Within MACE-MPA-0 (machine-learned potential), cubic TiOsTe in F-43m is found to have a bulk modulus of 187 GPa.

Ag2AuSn in P3m1 (+0.5% biaxial strain in the (0001) plane) was studied in MACE-MPA-0 (machine-learned potential), where its volume equals 20.4 Å³ per atom.